Simulation summary

At the DFT (r2SCAN) level, a body-centered cubic gold(001) slab (14.9 Å film) (remark: doubtful: it includes the strain energy of another functional's geometry) shows a surface energy σ of 1.20 J/m². When Au (Fm-3m) is measured, the mean surface energy is 1.39 J/m² (at melting point).